the gas-phase dissociative ionization e⁻ + GeF4(NH3) → GeF3(NH3) + F⁺ + 2 e⁻ | PBE0-D3(BJ)//ωB97X-D3(BJ) (remark: not checked against measurements) | thermochemical threshold energy at 0 K 22.59 eV
the gas-phase dissociative ionization e⁻ + SiCl2Br → SiCl2⁺ + Br + 2 e⁻ | ωB97M-V//ωB97X-D3(BJ) (remark: not checked against measurements) | thermochemical threshold energy at 0 K 11.56 eV